First-principles data

According to r2SCAN + transition-state theory, interstitial O in amorphous In2O3 (mean over sites) (remark: a learned potential made the glass; not checked against measurements; it may sooner change its charge at most sites; a lower hop is often missed; leaves out hops that are too fast for the theory, which lowers the mean) has a log₁₀(k/s⁻¹) for the lowest-barrier hop of the excess oxide ion, q = -2, 100 °C of 1.1, a log₁₀(k/s⁻¹) for the lowest-barrier hop of the excess oxide ion, q = -2, 250 °C of 4.5 and a log₁₀(k/s⁻¹) for the lowest-barrier hop of the excess oxide ion, q = -2, 400 °C of 6.4.
According to HISS + transition-state theory with r2SCAN prefactors, interstitial O in a-InGaZnO4 at a reduced density of 5.24 g/cm³ (averaged over sites) (remark: a learned potential made the glass; not checked against measurements; it may sooner change its charge at most sites; a lower hop is often missed) has a lg of the lowest-barrier O-O bond exchange rate to another O pair in s⁻¹, charge 0, at 100 °C of -10.8, a lg of the lowest-barrier O-O bond exchange rate to another O pair in s⁻¹, charge 0, at 250 °C of -4.0 and a lg of the lowest-barrier O-O bond exchange rate to another O pair in s⁻¹, charge 0, at 400 °C of -0.1.